Computed values

Compound & Case & Theory & Remark & Initial-state contribution to the In 1s binding energy shift from the average over In atoms in the defect-free film [eV] & In 1s BE shift (initial state only, same atom, defective minus pristine) [eV] \\
\hline
amorphous InGaZnO_x (In/Ga/Zn molar ratio 2/1/3) & In atom (bonded to 6 O; 3.79 Å from the defect) at an O vacancy holding one H (charge -1; as H on metal; the missing O was bonded to 1 In, 1 Ga and 1 Zn; nearest metals Zn at 1.7 Å, Ga at 1.7 Å, In at 2.3 Å, In at 2.8 Å and Zn at 3.2 Å) & r2SCAN & not checked against measurements; a learned potential made the glass; it may ionize in a larger cell; metals trap two of the electrons, and in HSE06 such forms are almost never as stable as charge +1; without the cell's charged background, about 0.2 eV higher per unit of positive charge; with the core hole its sign may differ & 0.02 & -0.06 \\
amorphous InGaZnO_x (In/Ga/Zn molar ratio 3/1/1) & In atom (neighbours O at 2.07, 2.07, 2.11, 2.19 and 2.22 Å; nearest metal Zn at 3.06 Å; 2.64 Å from the defect) at interstitial H (charge +1; as a hydroxyl; nearest metals In at 2.6 Å, Ga at 2.7 Å, In at 2.7 Å, In at 2.8 Å and In at 2.8 Å) & r2SCAN & not checked against measurements; a learned potential made the glass; without the cell's charged background, about 0.2 eV higher per unit of positive charge; with the core hole its sign may differ & 0.09 & 0.35 \\